First-principles data

We ran LDA on a neutral I-on-P antisite in Ca3PI3 in Pm-3m (28-atom cell, from the pure elements) and found that its E_form is -0.4 eV.
We ran PBEsol on a neutral Ga-on-P antisite (next to 2 Al and 2 Ga) in GaAl5P3Sb3 in P1 (24-atom cell, from the pure elements) (remark: doubtful: it includes the strain energy of another functional's geometry) and found that its E_form is 1.7 eV.
We ran vdW-DF2 on v_Mg^0 in MgScGaO4 in Imma, No. 74 (28-atom cell, from the pure elements) (remark: doubtful: it includes the strain energy of another functional's geometry) and found that its E_form is 9.3 eV.
We ran r2SCAN on v_Ge^0 (8-fold site) in PtNiGeSi in Pm, No. 6 (32-atom cell, from the pure elements) (remark: doubtful: it includes the strain energy of another functional's geometry) and found that its E_form is 1.3 eV.
We ran PBEsol on v_P^0 in zinc-blende InP in F-43m, No. 216 (32-atom cell, In-rich) and found that its E_form is 2.3 eV.
We ran RPBE on v_Ge^0 (next to 4 Ge) in Ge3C in P-4m2, No. 115 (32-atom cell, Ge-rich) (remark: doubtful: it includes the strain energy of another functional's geometry) and found that its E_form is -1.2 eV.
We ran SevenNet-l3i5 (machine-learned potential) on a neutral O interstitial in LaIrSi3 in I4mm (25-atom cell, from the pure elements) and found that its E_form is -2.3 eV.
We ran SevenNet-0 (machine-learned potential) on v_Nb^0 in KNbO3 in Pm, No. 6 (30-atom cell, from the pure elements) and found that its E_form is 12.3 eV.